Computed values

With r2SCAN meta-GGA, we obtain for Cu3Se2 on diamond(111) a specific interface energy γ_i of 3.36 J m⁻². With r2SCAN meta-GGA, we obtain for Ta/amorphous HfO₂ (remark: a learned potential made the glass) a work function of the metal surface exposed by separating the interface of 4.005 eV and a work of adhesion W_ad for rigid separation of 3.401 J m⁻². With a dielectric-dependent hybrid + SOC, we obtain for KNb0.75Ta0.25O3/KNbO3, strained to KNb0.75Ta0.25O3 (001) a valence band discontinuity ΔE_v (positive if higher in KNb0.75Ta0.25O3) of -0.046 eV, a computed band gap E_g of KNb0.75Ta0.25O3 of 3.019 eV and a computed band gap E_g of KNbO₃ of 2.891 eV. With a dielectric-dependent hybrid + SOC, we obtain for La₀.₅Y₀.₅Al₀.₂₅In₀.₇₅O₃/KTaO₃, strained to KTaO₃ (001) (remark: this method failed a lab check: barrier for electrons) a conduction band discontinuity ΔE_c (positive if higher in KTaO₃) of -1.622 eV. With r²SCAN+rVV10 with HSE06 band edges, we obtain for Fm-3m SrS(100) on Cmce Ta3I7(001) a valence band discontinuity ΔE_v (positive if higher in SrS) of 0.45 eV and a conduction band discontinuity ΔE_c (positive if higher in SrS) of 2.62 eV. With r²SCAN+rVV10, we obtain for an InGaAs₂(001) [P4̄m2] [zincblende (100)]/CdSe(100) [F4̄3m] junction, fit 4 (remark: not checked against measurements) a valence band discontinuity ΔE_v (positive if higher in InGaAs₂) of 0.55 eV and a conduction band discontinuity ΔE_c (positive if higher in InGaAs₂) of -0.13 eV. With r²SCAN with HSE06 band edges, we obtain for the CaBi₂/Ge(110) metal-semiconductor junction (remark: this method failed its lab check) an n-type SBH of 0.70 eV and a p-type SBH of -0.05 eV. With r²SCAN+rVV10 with HSE06 band edges, we obtain for the Co(0001)/rutile-type GeO₂(100) interface (remark: the interface didn't stay intact) an n-type SBH of 0.28 eV. With r2SCAN meta-GGA, we obtain for crystalline HfNbC2 on amorphous Al2O3 with 2 O/nm² between them (remark: a learned potential made the glass) a work function of the metal surface exposed by separating the interface of 5.437 eV and a work of adhesion W_ad for rigid separation of 3.276 J m⁻². With r²SCAN+rVV10 with HSE06 band edges, we obtain for a TlSe(100) [I4/mcm]/Ge(111) [Fd3̄m] junction a valence band discontinuity ΔE_v (positive if higher in TlSe) of -0.44 eV and a conduction band discontinuity ΔE_c (positive if higher in TlSe) of -0.59 eV. Calculations on the 2D heterostructure W₀.₅Mo₀.₅Se₂/WSe₂ with r²SCAN+rVV10 yield a binding energy between the layers of 17.46 meV/Å², an interlayer spacing of 3.538 Å and an interfacial dipole step ΔV of 0.03 eV. Calculations on Fm-3m TaC(100) on F-43m SiC(110) with r²SCAN+rVV10 (remark: this method failed a lab check: work of separation) yield an ideal work of separation of 2.11 J m⁻².